Task: estimate the DFT-PBEsol result for orthorhombic Mn2Co3Al in Cmmm (+0.75% biaxial strain in the (100) plane).
Answer: density of states N(E) averaged over approximately EF ± 0.2 eV 0.443 states/eV per atom, spin polarization near the Fermi level 88.53 %, maximum site-projected spin moment 2.643 Bohr magnetons, E(ε) − E(0) 1.699 meV per atom and average in-plane stress (tensile positive) 3.235 GPa

Task: estimate the SCAN+rVV10 result for orthorhombic Ge5Si2C in Cmm2 (at 12 GPa).
Answer: density of states N(E) averaged over approximately EF ± 0.2 eV 0.041 states/eV per atom

Q: What does DFT-r2SCAN give for HfVW2 in Cmmm (on the lattice of NbVW2)?
A: The density of states N(E) averaged over approximately EF ± 0.2 eV is 0.905 states/eV per atom, the ⟨vF⟩ is 4.345 10⁵ m/s, the intraband plasma frequency ωp (isotropic average) is 6.460 eV and the direction-averaged ρλ is 7.004 10⁻¹⁶ Ω m².

Q: What does SCAN give for cubic Sc2NiAg in Fm-3m?
A: The density of states N(E) averaged over approximately EF ± 0.2 eV is 0.710 states/eV per atom and the ⟨vF⟩ is 5.271 10⁵ m/s.

Task: estimate the DFT-r2SCAN result for tetragonal W4Rh in I4/m (on the lattice of W4Ag).
Answer: density of states N(E) averaged over approximately EF ± 0.2 eV 0.996 states/eV per atom, intraband plasma frequency ωp (isotropic average) 4.909 eV, intraband plasma frequency ωp (E ∥ ab) 4.658 eV, c-axis Drude plasma frequency 5.375 eV, direction-averaged ρλ 8.660 10⁻¹⁶ Ω m² and ρ0λ within the basal plane 9.733 10⁻¹⁶ Ω m²

Task: estimate the rSCAN result for tetragonal Mg3Zr4Al in P4/mmm.
Answer: density of states N(E) averaged over approximately EF ± 0.2 eV 0.669 states/eV per atom

Q: What does DFT-PBEsol give for tetragonal VGeP in I4mm?
A: The density of states N(E) averaged over approximately EF ± 0.2 eV is 0.465 states/eV per atom, the ⟨vF⟩ is 3.295 10⁵ m/s, the Hill-averaged shear modulus GH is 120.6 GPa, the E_VRH is 285.6 GPa, the elastic stiffness constant C11 is 315.8 GPa and the elastic stiffness constant C12 is 105.0 GPa.

Task: estimate the LAK result for Ti2TaGe in Fm-3m.
Answer: density of states N(E) averaged over approximately EF ± 0.2 eV 0.714 states/eV per atom and ⟨vF⟩ 3.529 10⁵ m/s